Task: estimate the DD-PBE0 on HSE06 geometries result for Cr_Si in zinc-blende silicon carbide (3C polytype, charge +1, spin 1/2, about D2d symmetry, nucleus: Si with 4 C at 1.88 to 1.92 Å, 3.09 Å from the atom with the most spin, mean of 4 alike).
Answer: atomic spin population (Voronoi partitioning) -0.003 electrons